Calculated properties

Cd3MgZn2O6 [P31m] by r2SCAN => frequency of the lowest Γ-point optical mode (negative values denote imaginary frequencies) 71.74 cm⁻¹
L10 NiFe [P4/mmm], +0.75% uniaxial strain along [001] by PBE => frequency of the lowest Γ-point optical mode (negative values denote imaginary frequencies) 198.1 cm⁻¹
SbNbO4 [Cmmm], at 12 GPa by LDA => frequency of the lowest Γ-point optical mode (negative values denote imaginary frequencies) -142.3 cm⁻¹
Ge₃Si₅ [Amm2, orthorhombic], +2% equibiaxial strain in (100), other strain components zero by Tersoff (force field) => frequency of the lowest Γ-point optical mode (negative values denote imaginary frequencies) 124.3 cm⁻¹
CdPdY [F4̄3m, cubic] by PET-MAD-S 1.6 (machine-learned potential) => frequency of the lowest Γ-point optical mode (negative values denote imaginary frequencies) 111.9 cm⁻¹
CoRu₂Nb [P4/mmm, tetragonal] by MACE-MPA-0 (machine-learned potential) => frequency of the lowest Γ-point optical mode (negative values denote imaginary frequencies) 88.32 cm⁻¹
ReMoO6 [P4mm] by PET-OMAD-S (machine-learned potential) => frequency of the lowest Γ-point optical mode (negative values denote imaginary frequencies) 49.37 cm⁻¹
hcp aluminium, -1% (0001) biaxial strain by PBEsol => frequency of the lowest Γ-point optical mode (negative values denote imaginary frequencies) 133.7 cm⁻¹
manganese diboride [P6/mmm, hexagonal], -3.6% (112̄0) biaxial strain by r2SCAN (remark: not the ground state; doubtful) => frequency of the lowest Γ-point optical mode (negative values denote imaginary frequencies) 341.0 cm⁻¹
Al₈P₃As₅ [Cm, monoclinic], ordering with Cm symmetry, 46% of pairs unlike by PET-MAD-S 1.6 (machine-learned potential) => frequency of the lowest Γ-point optical mode (negative values denote imaginary frequencies) 61.87 cm⁻¹
AuAlAsCl [R3m] by PBE => frequency of the lowest Γ-point optical mode (negative values denote imaginary frequencies) -45.91 cm⁻¹
Ga3PSb2 [Imm2] by PBEsol => frequency of the lowest Γ-point optical mode (negative values denote imaginary frequencies) 52.01 cm⁻¹